Simulation summary

orthorhombic B2Ru, +1% biaxial strain in the (010) plane by HSE06 → DOS within ~0.2 eV of EF 0.129 states/eV per atom
InLuO3 (space group P21/m) by PBEsol → calculated lowest direct bandgap 2.178 eV
PdNiGeSi (space group Pmn21) by MS-PBEl (remark: doubtful: it includes the strain energy of another functional's geometry) → heat of formation -0.44 eV per atom
Br5Ca2ClInTl (space group P1) by PBEsol → heat of formation -1.66 eV per atom
TaW2MoSi8 (space group Cmmm) by PBEsol+DMFT (remark: doubtful: differences from other cells or methods may come from unequal k-meshes, smearings or other settings) → largest persistent d-electron local moment in the paramagnet 0.044 μB, highest instantaneous on-site magnetic moment of the d electrons 1.679 μB, m*/m_band 1.022
Mg3Hg3S4Te2 (space group P3m1) by r²SCAN → lowest zone-center optical phonon frequency (negative if imaginary) 16.14 cm^-1
Cu2HgSeSnTe3 (space group Cm) by r²SCAN (remark: without LO-TO splitting) → highest optical phonon frequency at Γ 204 cm^-1
In3P2As (space group Pmm2) by PBEsol → Voigt–Reuss–Hill shear modulus 30.31 GPa, Hill Young's modulus EH 78.38 GPa, ν_VRH 0.293, empirically predicted hardness HV 4.577 GPa, polycrystalline P-wave velocity 4.519 km/s